Simulation summary

crystal; symmetry; system; theory; remark; phonon-limited resistivity at 300 K [μΩ cm]
LaRh2Cu4; I4/mmm; -; DFT (PBEsol); -; 36.7
Mo2Co; I4/mcm; -; r2SCAN meta-GGA; -; 66.1
AgLaSn; #139; -; r2SCAN meta-GGA; -; 154.2
LaGa3Al; #107; -; r2SCAN meta-GGA; -; 27.1
AuZnAl4; #141; at the lattice parameters of NiZnAl4; r2SCAN meta-GGA; -; 6.2
LaPt2As2; I4/mmm; -; r2SCAN meta-GGA; -; 29.1
TaCu2Al3; P4/mmm; on the lattice of TaCu2Zn3; r2SCAN meta-GGA; -; 18.7
LiMgCuSn; #216; at the lattice parameters of LiMgPtSn; r2SCAN meta-GGA; -; 14.7
Ti2NbTa3N6; R3; on the lattice of Ti2NbMo3N6; DFT (PBEsol); -; 15.3
Nb2AlN; #166; -; DFT (PBEsol); -; 77.2
Mo3IrCuAl3; #156; -; DFT (PBEsol); -; 52.9
LaZnGe; #74; -; DFT (PBEsol); -; 60.2
Sc3GaO; Pmmm; -; r2SCAN meta-GGA; doubtful; 31.9
Y2PdNiAl4; #38; -; DFT (PBEsol); -; 28.1
Ta2Al3; #43; -; DFT (PBEsol); -; 94.2
Ti6InGe; #187; -; DFT (PBEsol); -; 108.4
Ta2NbMoP4; #156; -; r2SCAN meta-GGA; -; 29.8
La2CuNi2; Immm; -; DFT (PBEsol); -; 64.3
ZnNiP; #216; -; DFT (PBEsol); -; 16.2
SrAlSi; I41md; on the lattice of SrGaSi; r2SCAN meta-GGA; -; 70.1
Sc3Sb2Te; #164; -; DFT (PBEsol); -; 23.0
SrN2; I4/mmm; -; r2SCAN meta-GGA; -; 13.5
Mo2RuNi; #123; -; DFT (PBEsol); -; 12.9
PtRh3; Cmmm; -; DFT (PBEsol); -; 5.9